With LAK on r²SCAN geometries, we obtain for an O atom (bonded to 2 Ga and 1 Zn; 3.54 Å from the defect) at interstitial H (charge -1; as a hydroxyl; nearest metals Ga at 2.3 Å, Zn at 2.4 Å, Ga at 2.7 Å, Ga at 2.8 Å and Zn at 2.9 Å) in Ga-Zn-O in the amorphous phase (Ga:Zn at. ratio 1:2) (remark: such values missed their lab check; a learned potential made the glass; metals trap two of the electrons, and in HSE06 such forms are almost never as stable as charge +1) a nuclear quadrupole coupling constant C_Q of ¹⁷O of 5.09 MHz.

Calculations on O interstitial in low-density amorphous InGaZnO4 (5.24 g/cm³) (site where it relaxes to a peroxide ion in the 0 charge state, one O coordinated to In at 2.14 and 2.15 Å, the other to Zn at 2.04 Å and In at 2.28 Å, Fermi level at the CBM, relative to ½O2) with hybrid DFT (HSE06) (remark: a learned potential made the glass; not checked against measurements, and a related check on crystals missed; one site in one model) yield an E_form, charge state 0 of 0.97 eV.

Calculations on the tin–vacancy complex (Sn(Si)–v(O)) in alpha-quartz SiO2 (charge -1, spin 1/2, about C1 symmetry, nucleus: O with 2 Si at 1.60 to 1.64 Å, 3.5 Å from the atom with the most spin) with DD-PBE0 on HSE06 geometries yield a ¹⁷O isotropic hyperfine coupling constant of -30.5 MHz, an A_dip(¹⁷O) (A∥ = A_iso + 2A_dip) of -2.11 MHz, a ¹⁷O C_Q of -5.51 MHz and a spin-up minus spin-down electron count in the atom's Voronoi cell of 0.013 electrons.

With PBE0-D3(BJ), we obtain for the gas-phase reaction Zr(NEt2)4 + H2O → Zr(NEt2)3(OH) + HNEt2 (remark: not checked against measurements; the reactants first form a complex; the barrier from the reactants' complex may be much higher) a H_TS − ΣH(separated reactants) at 298 K, one step of -21.7 kJ mol⁻¹ and an activation entropy ΔS‡ at 298 K and 1 bar, elementary step, referenced to the isolated reactants of -185 J/(mol K).

Calculations on gaseous RuEt (name: ethylruthenium) with binary-encounter-Bethe (BEB) theory on Hartree-Fock orbitals with an ωB97M-V threshold (remark: not checked against measurements; Hartree-Fock's electronic state may differ from DFT's; a species has a lower, rearranged form) yield a peak total electron-impact ionisation cross-section of 12.2 Å² and an incident electron energy at maximum ionization cross section of 70 eV.

With r²SCAN+rVV10, we obtain for a Br atom (bonded to Hf, and to Hf of the surface; one of 3 alike) of intact adsorbed HfBr4 on hydroxylated (-111) surface of monoclinic HfO2 with 2.3 terminal and 2.3 bridging OH groups per nm² (coverage = 0.76/nm2) (remark: at best metastable, as a reacted form is lower; a bond of the surface opens) an interatomic distance between bonded Br and Hf atoms of 2.78 angstrom, a Br(adsorbate)-Hf(surface) bond distance of 2.98 angstrom and a vertical distance above the highest heavy atom of the adsorbate-free surface of 0.8 angstrom.

With scalar-relativistic r²SCAN, we obtain for a pair of neutral K and Te atoms in vacuum (lowest electronic state found, interaction energy divided by the bare nuclear Coulomb repulsion) (remark: not checked against measurements) a screening function Φ(R = 2 Å) of 0.000521, a screening function Φ(R = 2.2 Å) of 0.000124, a screening function Φ(R = 2.4 Å) of -0.000130 and a screening function Φ(R = 2.6 Å) of -0.000288.

Calculations on the reaction Ge2H6(g) → Ge2H5* + H* (dissociative adsorption) at neighbouring atoms of two dimers in one row (bare Ge and bare Ge) on unpassivated, adsorbate-free Ge(001) surface, 2×1 (lateral cell area of 2.56 nm²) with rev-vdW-DF2//r²SCAN+rVV10 (remark: not checked against measurements) yield a pre-reaction adsorption energy, negative when bound of -0.51 eV and a reaction energy with the separated reactants as the zero of energy, to the product of -1.32 eV.

With ωB97M-V/SMD//B3LYP-D4, we obtain for the second intermediate in the aqueous cleavage of the Si-O bond of Si(OSiH3)2F-OSiH3 (a cluster model of SiO2) by two HF (3 further explicit waters, etchant at 1 mol/L, its parts already together, associative path; at this point: adduct) a Wiberg bond order (WBO) of the silicon–oxygen bond to the leaving group of 0.39, an intrinsic atomic orbital (IAO) charge on the Si center of 1.97 e and an IAO atomic charge on the departing O atom of -0.85 e.

Calculations on an O vacancy (charge +1; the missing O was bonded to 3 In and 1 Zn; nearest metals Zn at 1.9 Å, In at 2.1 Å, In at 2.6 Å, In at 2.6 Å and In at 3.2 Å) in amorphous In-Ga-Zn oxide (In:Ga:Zn = 2:1:3) with DFT (r2SCAN) (remark: not checked against measurements; a learned potential made the glass; it may ionize in a larger cell; this form is never the stable one in HSE06) yield an rms width of the whole ESR spectrum from In, Ga and H hyperfine coupling of 122.9 mT, an overall ESR hyperfine broadening from In, Ga and H nuclei (standard deviation σ, single dominant nucleus excluded) of 11.0 mT and a spin participation number divided by the number of atoms in the cell (N ≈ 160) of 0.060.

With HSE06 on r²SCAN geometries, we obtain for an H atom (neighbours Zn at 1.74 Å (which has 3 O), In at 1.90 Å (4 O); nearest O at 2.90 and 2.92 Å) at an O vacancy holding two H (charge +2; as one H on metal and a hydroxyl; the missing O was bonded to 2 In and 2 Zn; nearest metals Zn at 1.8 Å, In at 2.1 Å, In at 2.4 Å, Zn at 3.0 Å and Ga at 3.4 Å) in amorphous multicomponent oxide with In, Ga and Zn cations in a mole ratio of 1:1:2 (remark: such values missed their lab check, which had only other elements; a learned potential made the glass) a ²H quadrupole coupling constant C_Q of 0.048 MHz and an EFG tensor asymmetry of 0.61.

With RPBE ΔSCF on r²SCAN+rVV10 geometries, we obtain for a surface Al atom (bonded to 6 Al, and to N of the adsorbate; 0.4 Å above the adsorbate-free surface's top heavy atom) beside intact adsorbed pyridine on Al(111) (clean surface) (coverage = 0.91/nm2) (remark: its lab check passed, but had no case like this) an Al 2p3/2 binding energy (referenced to the Fermi level, calibrated to one measured line) of 73.09 eV and a ΔE_B(Al 2p3/2) relative to the substrate line of 0.45 eV.

Calculations on H interstitial defect in amorphous In2O3 with DFT (r2SCAN) (remark: a learned potential made the glass; not checked against measurements; leaves out levels buried in the valence band; some of its traps are shallow in r2SCAN, and may ionise in a larger cell) yield a standard deviation over sites of the filled Kohn-Sham defect level (charge -1, as a hydroxyl beside two trapped electrons) of 0.23 eV.

Calculations on the reaction Ru(cyclo[CH2CHCHCHCHCH])(PhEt)* → Ru(PhEt)* + cyclo[CH2CHCHCHCHCH]* on Ru(0001) (PhEt: ethylbenzene) with rev-vdW-DF2 (remark: the saddle has no imaginary mode on a rigid slab; the barrier may be far too high, as the path may not begin at the reactant's lowest pose; DFT didn't follow the whole path) yield a d_TS(Ru-C), breaking bond of 2.16 angstrom, a Bader charge on the adsorbate in the transition state (net) of -0.59 e and a ΔE_ZPE‡ for the forward reaction of -0.04 eV.

With DFT (r2SCAN), we obtain for the O-site Cl dopant in amorphous InGaZnO (In/Ga/Zn = 3/2/1) (charge +1, as a chloride ion, with Cl bonded to Ga at 2.31 Å, Zn at 2.34 Å, In at 2.77 Å, In at 2.77 Å) (remark: a learned potential made the glass) a largest harmonic vibrational wavenumber with only the defect atoms free to move of 304 cm^-1 and an atoms-in-molecules (AIM) charge on that chlorine atom of -0.65 e.

Calculations on the gas-phase ion-pair dissociation e⁻ + MoHCl3 → MoCl3⁺ + H⁻ + e⁻ with PBE0-D3(BJ)//ωB97X-D3(BJ) (remark: not checked against measurements) yield a 0 K thermochemical limit for the reaction of 10.70 eV.

Calculations on the fcc Rh(111) / 6 atomic planes of Ta-terminated anti-CdI2-type Ta2N(0001) / fcc Rh(111) junction (listed from the bottom up, matched at 4:3:4 surface cells, strained by up to 0.6%, each crystal's close-packed rows turned from the last one's by 30° then 30°, the two leads aligned) with PBEsol + Landauer transport (remark: the same calculation in r2SCAN missed its lab check on sharp joins of pure metals; an idealized interface) yield a resistance-area product of 1.23 fΩ m², an electron reflection coefficient R (mean) of 73.2 % and a conductance per area from the Landauer formula of 0.5941 ×10¹⁵ S/m².

Calculations on the reaction chain-C6* → CCCC* + C2* on Si-terminated tetragonal WSi2(112) (chain-C6: a chain of bare carbon atoms) with rev-vdW-DF2 yield a C···C distance in the TS, breaking bond of 2.41 angstrom, a rigid-slab imaginary frequency at the first-order saddle point, given as a positive number of 364 cm^-1, a Bader charge on the adsorbate in the transition state (net) of -5.61 e and a ΔE_ZPE‡ for the forward reaction of -0.11 eV.

Calculations on P42/nmc tetragonal ZrO2, In on 6.25% of cation sites, compensating O vacancies on 1.56% of O sites (epitaxial constraint: polar phase (001), biaxial strain 0%, orientation of lowest energy for this phase, 1 SQS, Zr30In2O63) with r²SCAN+rVV10 yield an ECN(In) of 6.0, a mean bond distance of In to its bonded neighbours of 2.196 angstrom, an ECN(Zr) of 6.4, a mean bond distance of Zr to its bonded neighbours of 2.148 angstrom, an ECN(O) of 3.2 and a mean bond distance of O to its bonded neighbours of 2.150 angstrom.

With HSE06 on r²SCAN+rVV10 geometries, we obtain for wurtzite AlN co-doped with Ca (4.17% of cation sites) and Ti (4.17% of cation sites) (zero external stress, single Al44Ca2Ti2N48 SQS cell, lowest-lying free (unconstrained) switching path found, 48-f.u. cell) (remark: not checked against measurements) an energy barrier to polarisation reversal, ΔE_b of 77.4 meV per formula unit.

With DFT (r2SCAN), we obtain for an O atom (bonded to 1 In and 2 Ga; 2.78 Å from the defect) at an O vacancy holding two H (charge 0; as two H on metals; the missing O was bonded to 1 In, 1 Ga and 2 Zn; nearest metals In at 1.9 Å, Ga at 2.0 Å, Zn at 2.1 Å, Zn at 2.2 Å and Zn at 3.6 Å) in amorphous multicomponent oxide with In, Ga and Zn cations in a mole ratio of 2:1:1 (remark: such values missed their lab check; a learned potential made the glass) a nuclear quadrupole coupling constant C_Q of ¹⁷O of 4.86 MHz and an EFG tensor asymmetry of 0.73.

With r²SCAN+rVV10, we obtain for one Ar atom in borosilicate glass with four B to 15 Si (modelled as Si30B8O72) (at one cell's lowest site, centred 3.3 Å from the nearest atom of the undisturbed glass, closest contact Ar to B 3.33 Å, at rest) (remark: the glass is a bond-switching model) a highest harmonic normal-mode frequency of the gas species with the glass network fixed of 60 cm^-1, a 2nd highest harmonic eigenfrequency of the guest with the glass immobilised of 40 cm^-1 and a 3rd highest harmonic normal-mode frequency of the gas species with the glass network fixed of 30 cm^-1.

Calculations on wurtzite AlN co-doped with Zn (16.7% of cation sites) and Ti (16.7% of cation sites) (single-domain (0001) epitaxial film, 0% biaxial strain, alloy modeled by one Al32Zn8Ti8N48 SQS) with DFT (LDA) (remark: not checked against measurements) yield an e33 of 1.82 C/m2, an e31 of -0.62 C/m2, an e15 of -0.28 C/m2 and an effective piezoelectric stress coefficient e31,f of a clamped film of -1.45 C/m2.

With r²SCAN+rVV10//rev-vdW-DF2, we obtain for the reaction 3 Al3Ti(s) + Ti(N(CH3)2)2Cl2(g) → 2/3 AlCl3(s) + 2 AlN(s) + 4 TiC(s) + 19/3 Al(s) + 6 H2(g) (remark: this method missed its lab check, putting depositions too far uphill) an electronic energy of reaction of -6.30 eV, a free energy change of the reaction at 200 °C, 1 bar of each gas of -9.87 eV, a free energy change of the reaction at 300 °C, 1 bar of each gas of -10.33 eV and a free energy change of the reaction at 400 °C, 1 bar of each gas of -10.80 eV.

With r²SCAN+rVV10, we obtain for the reaction Ru(EtCp)2 → C14H17Ru* + H* (by C-H scission; Ru(EtCp)2 = bis(ethylcyclopentadienyl)ruthenium) at a full inhibitor layer of diethyl sulfide (bound by Et2S → C4H9S* + ½ H2; 2.7 per nm²), less one molecule per cell, on bare Cu(111) (1.48 nm² cell) (remark: not checked against measurements; the inhibitors move aside, over an unknown barrier) an E_TS − E(separated reactants) of 0.29 eV, an activation barrier from the adsorbed state of 1.35 eV, a change in transition-state energy due to the inhibitor (inhibited − uninhibited, most favorable site on each) of 0.33 eV and a ΔE_r for forming the adsorbed products from the non-interacting reactants of -0.61 eV.

Calculations on the gas-phase MoO2Cl2 + AlH(CH3)2 ligand-exchange product complex before dissociation into MoH(O)2Cl and Al(CH3)2Cl (in the singlet electronic state) with PBE0-D3(BJ)//ωB97X-D3(BJ) (remark: not checked against measurements) yield a ΔH_298 with respect to the isolated reactants of -153.9 kJ mol⁻¹.

With DFT (r2SCAN), we obtain for near-interface Ge dangling bond (back bonds: 2 Ge, 1 O) in GeO2 on Ge(001) (0.9 Å into the Ge from interface 1, total charge -1, reaction: Ge-H + H in a bond of the channel → bare Ge + H2) (remark: one path at one site in one model; the bonds that change differ from those named; not checked against measurements) a forward reaction barrier of 0.75 eV, a reverse energy barrier of 1.08 eV and a ΔE = E_final − E_initial of -0.33 eV.

Calculations on Ti on Si's site next to a vacancy of N in β-Si3N4 (P63/m) (charge -3, spin 1, on the N site with 3 Si at a mean 1.74 Å, about Cs symmetry, nucleus: Ti with 3 N at 2.02 to 2.11 Å and 2 Si at 2.48 Å, part of the defect and with the most spin) with hybrid DFT (HSE06) (remark: transition-metal guests' couplings missed their lab check; the ground state is unsure; much of the isotropic part may be the PAW potential's error; the orbital term is left out, and may be large) yield a ⁴⁷Ti isotropic hyperfine coupling constant of 15.0 MHz.

Calculations on aqueous [Zn(C2H3N3)(H2O)5]²⁺ (octahedral, singlet, ligand bound by 1 ring N, protonated at ring N; ligand, in any protonation state: 1,2,4-triazole) with ωB97M-V/SMD//B3LYP-D4 with 12 explicit outer waters yield a net intrinsic atomic orbital charge of the outer-sphere water molecules of 0.55 e.

With B2GP-PLYP-D3(BJ)//ωB97X-D3(BJ), we obtain for the gas-phase ion-pair formation e⁻ + [NbCl5]2 → NbCl5⁺ + NbCl5⁻ + e⁻ (remark: not checked against measurements) a 0 K thermochemical limit for the reaction of 7.93 eV.

With hybrid DFT (HSE06), we obtain for the lithium–lithium complex (Li(Ga)–Li(Ga)) in monoclinic Ga2O3 (ground-state configuration in each charge state) (remark: not checked against measurements) a ΔE_f (q = 0) at a hydrostatic volume change ΔV/V_0 = -1.5% of 122 meV, a ΔE_f (q = 0) at a hydrostatic volume change ΔV/V_0 = +1.5% of -135 meV, a change in defect formation energy at -2% biaxial strain in the (001) plane for charge state 0 of 547 meV, a change in defect formation energy at +2% biaxial strain in the (001) plane for charge state 0 of -615 meV, a strain-induced shift in formation energy for charge state q = 0, uniaxial stress along [100], ε = -1% of 204 meV and a strain-induced shift in formation energy for charge state q = 0, uniaxial stress along [100], ε = +1% of -201 meV.

With HSE06 ΔSCF on r²SCAN geometries, we obtain for an O atom (neighbours Zn at 2.03 Å (which has 5 O), In at 2.09 Å (3 O), In at 2.11 Å (5 O), Zn at 2.14 Å (4 O); 2.93 Å from the defect) at an O vacancy (charge 0; the missing O was bonded to 3 In and 1 Zn; nearest metals In at 1.2 Å, Zn at 2.1 Å, In at 2.3 Å, In at 3.1 Å and In at 3.2 Å) in In-Zn-O in the amorphous phase (In:Zn at. ratio 1:2) (remark: not checked against measurements; a learned potential made the glass; the structure isn't a minimum in HSE06) an E_B(O 1s) − ⟨E_B(O 1s, defect-free film)⟩ of -0.41 eV.